DFT results

formula & space group & system & functional & remark & result \\
\hline
In16Sn12Bi intermetallic & Cm, No. 8 & - & DFT (r2SCAN) & - & convex hull distance ΔE_hull 99 meV per atom \\
Al4As4CdSe & R3m, No. 160 & - & HSE06+SOC & - & ratio of electrical conductivity to relaxation time at 900 K without doping 1.1e-05 ×10¹⁸ per Ω m s \\
potassium thorium platinum antimonide KThPt2Sb2 & P-3m1, No. 164 & - & r²SCAN+rVV10 & - & main component V_zz of the EFG tensor at Th -3.91 ×10²¹ V/m²; EFG asymmetry (Th) 0.00 \\
YHg3 & P63/mmc & - & DFT (r2SCAN) & - & main component V_zz of the EFG tensor at Hg 13.3 ×10²¹ V/m²; EFG asymmetry (Hg) 0.99; size of the Hg NMR quadrupolar coupling C_Q 125 MHz; highest ν_NQR(Hg) 71.9 MHz \\
zinc monosulfide & P3m1, No. 156 & free carriers (electrons) & HSE06+SOC & - & thermopower S with 1e+18 carriers/cm³ at 600 K -378 μV/K; thermopower S with 1e+19 carriers/cm³ at 600 K -191 μV/K; thermopower S with 1e+20 carriers/cm³ at 600 K -58 μV/K \\
Nb2O5 & P1 & Cl on O's site, site 1a at 0.62 0.4 0.85, in the growth that favours it most & r²SCAN with HSE06 band edges & further charges may be stable & defect formation energy E^f for a mid-gap Fermi level -0.02 eV \\
potassium mercury fluoride K6HgF8 & R-3, No. 148 & - & DFT (r2SCAN) & - & main component V_zz of the EFG tensor at Hg -1.17 ×10²¹ V/m²; EFG asymmetry (Hg) 0.00 \\
Co2O24P6Ti3W & R3, No. 146 & - & r²SCAN+U shifted to the HSE06 gap & - & direct-transition absorption coefficient α(589 nm) 3.7 per μm \\